Computed values

RbAuCdS2 [Pcca], (001) surface, 3.5 Å film
functional: DFT-HSE06
electron affinity χ: 2.9 eV

LaNiBi [F-43m], (110) slab, 11.7 Å thick film
functional: rMS-RPBEl
electron affinity χ: 3.1 eV

HgZn2S3 [Fdd2], (010) surface, 17.6 Å film
functional: DFT-r2SCAN
electron affinity χ: 4.4 eV

Ag2CdSiS4 [I-42m], (100) surface, 8.3 Å film
functional: DFT-r2SCAN
electron affinity χ: 5.5 eV